Calculated properties

According to GFN1-xTB (tight binding), ordered Si$_{0.5}$Ge$_{0.25}$Sn$_{0.25}$ (P3m1) ((0001)-plane biaxial strain: +3%) has a lowest zone-center optical phonon frequency (negative if imaginary) of 43.04 1/cm.
At the SevenNet-l3i5 (machine-learned potential) level, Ir2PtRuSi4 (No. 6) shows a lowest zone-center optical phonon frequency (negative if imaginary) of 59.87 1/cm.
According to GFN1-xTB (tight binding), ordered Ga$_{0.75}$Al$_{0.25}$As (Cm) ((001)-plane biaxial strain: +0.5%) has a lowest zone-center optical phonon frequency (negative if imaginary) of 45.81 1/cm.
At the DFT-PBEsol level, vanadium dioxide (VO$_2$) (P4$_2$/mnm) (in the SnO$_2$ lattice) shows a lowest zone-center optical phonon frequency (negative if imaginary) of -384.0 1/cm.